Relaxed structures from a DFT study of the step O-HfCl3* + HCOOH → O-HfCl2(O2CH)* + HCl (earlier: HfCl4 binds at O-H and loses Cl as HCl) on α-cristobalite SiO2(101) with 4.9 single silanols per nm²

They can include metastable forms, forms that only their symmetry keeps from distorting, and reference structures, such as a clean host or a free molecule. Many lattices were held, and may come from another functional. Learned potentials proposed many of the starting structures, and made any amorphous part.

A slab (1 C, 2 Cl, 16 H, 1 Hf, 66 O and 32 Si atoms), relaxed in r2SCAN+rVV10 with the first 40 atoms held:
118
Lattice="12.8567 0 0 -2.0524 12.6918 0 0 0 21" pbc="T T F"
H 7.08 2.814 4.75
H 3.353 5.987 4.75
H -0.375 9.16 4.75
H 8.755 12.333 4.75
H 1.73 0.184 5.224
H 10.859 3.357 5.224
H 7.132 6.53 5.224
H 3.405 9.703 5.224
O 5.86 1.102 6.082
Si 6.589 2.542 6.105
O 2.133 4.275 6.082
Si 2.862 5.715 6.105
O 11.262 7.448 6.082
Si -0.866 8.888 6.105
O 7.535 10.621 6.082
Si 8.264 12.061 6.105
O 9.267 0.518 6.524
O 5.539 3.691 6.524
O 1.812 6.864 6.524
O 10.941 10.037 6.524
Si 2.254 0.295 6.593
O 0 2.816 6.648
Si 11.383 3.467 6.593
O 9.129 5.989 6.648
Si 7.656 6.64 6.593
O 5.402 9.162 6.648
Si 3.929 9.813 6.593
O 1.675 12.335 6.648
O 2.383 1.84 7.04
O 11.512 5.013 7.04
O 7.785 8.186 7.04
O 4.058 11.358 7.04
Si 5.232 0.017 7.095
Si 1.505 3.19 7.095
Si 10.634 6.363 7.095
Si 6.907 9.536 7.095
O 7.806 2.577 7.164
O 4.078 5.75 7.164
O 0.351 8.923 7.164
O 9.481 12.096 7.164
Si 9.105 1.718 7.606
O 10.408 2.673 7.618
Si 5.378 4.895 7.604
O 6.683 5.847 7.616
Si 1.647 8.062 7.597
O 2.952 9.018 7.618
Si 10.784 11.238 7.604
O -0.774 12.199 7.613
O 5.228 0.661 8.578
O 1.529 3.838 8.568
O 10.639 7 8.577
O 6.958 10.178 8.575
O 8.91 1.14 9.109
O 5.183 4.346 9.112
O 1.415 7.455 9.074
O 10.629 10.66 9.103
O 5.515 8.475 9.94
Si 4.568 0.425 10.03
O 0.057 2.178 9.974
Si 0.847 3.592 10.004
O 9.232 5.332 10.035
Si 9.996 6.764 10.036
Si 6.305 9.887 10.015
O 1.732 11.701 10.019
O -0.171 4.799 10.333
O 3.584 1.639 10.413
O 8.975 7.966 10.382
O 5.259 11.081 10.351
Si 9.402 1.338 10.643
Si 5.667 4.551 10.645
Si 1.925 7.657 10.594
Si -1.756 10.887 10.64
O 3.401 7.022 10.77
O 10.876 0.734 10.877
O 7.133 3.92 10.866
O 2.073 9.225 10.941
O -0.295 10.26 10.927
O 9.49 2.896 11.042
O -1.632 12.46 10.989
O 5.77 0.407 11.123
Si 12.423 1.13 11.117
O 2.004 3.614 11.129
O 5.786 6.11 11.064
O 11.176 6.799 11.14
Si 4.921 7.473 11.069
Si 1.266 10.611 11.133
Si 8.676 4.29 11.151
O 7.433 9.907 11.166
Si 5.03 12.237 11.444
Si 3.335 2.794 11.535
Si -0.382 5.909 11.499
Si 8.796 9.096 11.542
O 8.36 0.515 11.593
O 4.616 3.779 11.598
O 0.907 6.887 11.585
O 10.024 10.142 11.577
O 5.098 8.305 12.457
O -0.219 1.817 12.578
O 8.829 4.942 12.631
O 1.659 11.198 12.587
O -0.73 5.18 12.909
O 4.665 11.452 12.883
H 0.658 1.717 12.974
O 2.986 2.172 12.987
H 9.729 5.068 12.961
O 8.704 8.441 13.013
H 5.106 10.588 12.977
H -0.376 4.295 13.058
H 8.202 7.629 13.119
H 4.517 8.152 13.213
H 3.731 1.82 13.5
O 5.221 0.898 13.996
Hf 2.711 11.46 14.19
Cl 3.384 9.285 14.863
C 6.052 0.863 14.976
H 6.534 1.793 15.3
O 4.24 12.461 15.528
Cl 0.982 11.883 15.69

A slab (1 C, 2 Cl, 16 H, 1 Hf, 66 O and 32 Si atoms), relaxed in rev-vdW-DF2 with the first 40 atoms held:
118
Lattice="12.8567 0 0 -2.0524 12.6918 0 0 0 21" pbc="T T F"
H 7.08 2.814 4.75
H 3.353 5.987 4.75
H -0.375 9.16 4.75
H 8.755 12.333 4.75
H 1.73 0.184 5.224
H 10.859 3.357 5.224
H 7.132 6.53 5.224
H 3.405 9.703 5.224
O 5.86 1.102 6.082
Si 6.589 2.542 6.105
O 2.133 4.275 6.082
Si 2.862 5.715 6.105
O 11.262 7.448 6.082
Si -0.866 8.888 6.105
O 7.535 10.621 6.082
Si 8.264 12.061 6.105
O 9.267 0.518 6.524
O 5.539 3.691 6.524
O 1.812 6.864 6.524
O 10.941 10.037 6.524
Si 2.254 0.295 6.593
O 0 2.816 6.648
Si 11.383 3.467 6.593
O 9.129 5.989 6.648
Si 7.656 6.64 6.593
O 5.402 9.162 6.648
Si 3.929 9.813 6.593
O 1.675 12.335 6.648
O 2.383 1.84 7.04
O 11.512 5.013 7.04
O 7.785 8.186 7.04
O 4.058 11.358 7.04
Si 5.232 0.017 7.095
Si 1.505 3.19 7.095
Si 10.634 6.363 7.095
Si 6.907 9.536 7.095
O 7.806 2.577 7.164
O 4.078 5.75 7.164
O 0.351 8.923 7.164
O 9.481 12.096 7.164
Si 9.107 1.713 7.628
O 10.417 2.675 7.649
Si 5.38 4.89 7.626
O 6.692 5.848 7.647
Si 1.647 8.057 7.619
O 2.961 9.018 7.65
Si 10.785 11.233 7.625
O -0.764 12.198 7.646
O 5.23 0.663 8.594
O 1.533 3.848 8.579
O 10.641 7.012 8.587
O 6.963 10.186 8.587
O 8.902 1.124 9.139
O 5.173 4.328 9.141
O 1.398 7.436 9.101
O 10.608 10.642 9.13
O 0.068 2.154 9.991
Si 0.842 3.591 10.022
O 5.518 8.458 9.958
Si 6.299 9.889 10.034
O 1.738 11.679 10.05
Si 4.563 0.423 10.056
O 9.239 5.313 10.051
Si 9.99 6.766 10.054
O -0.207 4.791 10.347
O 3.553 1.636 10.433
O 8.941 7.962 10.401
O 5.227 11.08 10.363
Si 1.937 7.622 10.628
Si 9.418 1.311 10.681
Si 5.682 4.527 10.683
Si -1.747 10.856 10.674
O 3.416 6.957 10.784
O 10.896 0.676 10.904
O 7.15 3.864 10.893
O -0.285 10.187 10.932
O 2.121 9.197 10.988
O -1.578 12.435 11.037
O 9.542 2.877 11.093
O 5.833 6.093 11.112
Si 4.933 7.451 11.103
O 5.761 0.429 11.174
Si 12.446 1.103 11.156
O 1.997 3.643 11.167
Si 8.696 4.268 11.19
O 11.171 6.827 11.175
O 7.42 9.929 11.21
Si 1.275 10.577 11.17
Si -0.401 5.897 11.537
Si 5.017 12.226 11.489
O 8.368 0.496 11.65
Si 3.321 2.791 11.578
O 0.917 6.858 11.643
Si 8.779 9.085 11.588
O 10.027 10.127 11.636
O 4.626 3.764 11.658
O 5.087 8.303 12.497
O -0.207 1.808 12.626
O 1.634 11.165 12.646
O 8.839 4.938 12.679
O -0.783 5.153 12.948
O 4.646 11.418 12.929
H 0.683 1.713 13.023
O 2.95 2.161 13.036
H 9.753 5.032 13.018
H 5.08 10.535 12.996
H -0.431 4.254 13.089
H 8.237 7.55 13.144
O 8.674 8.415 13.065
H 4.508 8.126 13.265
H 3.7 1.795 13.556
O 5.154 0.861 14.098
Hf 2.677 11.399 14.27
Cl 3.367 9.217 14.931
C 6 0.832 15.075
H 6.473 1.774 15.407
O 4.212 12.421 15.615
Cl 0.937 11.768 15.779

A slab (1 C, 2 Cl, 16 H, 1 Hf, 66 O and 32 Si atoms), relaxed in PBEsol with the first 40 atoms held:
118
Lattice="12.8567 0 0 -2.0524 12.6918 0 0 0 21" pbc="T T F"
H 7.08 2.814 4.75
H 3.353 5.987 4.75
H -0.375 9.16 4.75
H 8.755 12.333 4.75
H 1.73 0.184 5.224
H 10.859 3.357 5.224
H 7.132 6.53 5.224
H 3.405 9.703 5.224
O 5.86 1.102 6.082
Si 6.589 2.542 6.105
O 2.133 4.275 6.082
Si 2.862 5.715 6.105
O 11.262 7.448 6.082
Si -0.866 8.888 6.105
O 7.535 10.621 6.082
Si 8.264 12.061 6.105
O 9.267 0.518 6.524
O 5.539 3.691 6.524
O 1.812 6.864 6.524
O 10.941 10.037 6.524
Si 2.254 0.295 6.593
O 0 2.816 6.648
Si 11.383 3.467 6.593
O 9.129 5.989 6.648
Si 7.656 6.64 6.593
O 5.402 9.162 6.648
Si 3.929 9.813 6.593
O 1.675 12.335 6.648
O 2.383 1.84 7.04
O 11.512 5.013 7.04
O 7.785 8.186 7.04
O 4.058 11.358 7.04
Si 5.232 0.017 7.095
Si 1.505 3.19 7.095
Si 10.634 6.363 7.095
Si 6.907 9.536 7.095
O 7.806 2.577 7.164
O 4.078 5.75 7.164
O 0.351 8.923 7.164
O 9.481 12.096 7.164
Si 9.108 1.716 7.626
O 10.416 2.674 7.637
Si 5.382 4.896 7.624
O 6.692 5.849 7.634
Si 1.646 8.059 7.612
O 2.958 9.017 7.639
Si 10.786 11.237 7.621
O -0.765 12.198 7.634
O 5.217 0.636 8.601
O 1.535 3.837 8.578
O 10.653 7.002 8.584
O 6.964 10.172 8.588
O 8.916 1.156 9.148
O 1.388 7.444 9.091
O 10.618 10.676 9.136
O 5.199 4.383 9.159
O 5.474 8.479 9.947
O 0.057 2.15 9.98
Si 0.834 3.58 10.011
O 9.212 5.315 10.017
Si 9.983 6.753 10.036
Si 6.295 9.883 10.032
Si 4.561 0.424 10.07
O 1.705 11.703 10.107
O -0.214 4.78 10.318
O 3.583 1.662 10.431
O 8.951 7.96 10.364
O 5.249 11.093 10.353
Si 1.887 7.636 10.626
Si 9.382 1.349 10.702
Si 5.648 4.602 10.715
Si 11.068 10.886 10.692
O 3.37 7 10.803
O 10.865 0.759 10.973
O 7.116 3.977 10.993
O 2.041 9.206 10.99
O -0.329 10.244 10.993
O 9.459 2.909 11.129
Si 4.873 7.52 11.118
O -1.652 12.457 11.082
O 5.764 0.422 11.174
Si 12.424 1.15 11.18
O 1.98 3.636 11.158
Si 8.679 4.331 11.209
O 5.76 6.16 11.173
O 11.147 6.795 11.169
O 7.406 9.89 11.21
Si 1.236 10.597 11.213
Si -0.422 5.869 11.513
Si 5.013 12.217 11.49
Si 3.314 2.806 11.57
O 0.877 6.847 11.627
Si 8.767 9.051 11.57
O 9.984 10.126 11.622
O 8.346 0.505 11.654
O 4.588 3.81 11.656
O 4.995 8.444 12.466
O -0.172 1.898 12.618
O 8.941 5.054 12.657
O 1.634 11.13 12.697
O -0.811 5.095 12.905
H 9.884 5.068 12.939
H 4.968 10.436 12.863
O 4.637 11.374 12.903
H 0.748 1.836 12.959
O 2.936 2.173 13.019
H -0.495 4.172 12.993
H 8.552 7.358 13.023
O 8.644 8.329 13.015
H 4.474 8.256 13.278
H 3.677 1.749 13.519
O 5.043 0.832 14.083
Hf 2.719 11.355 14.282
C 5.908 0.86 15.04
Cl 3.477 9.21 14.964
H 6.312 1.835 15.378
O 4.215 12.471 15.562
Cl 1.037 11.632 15.856
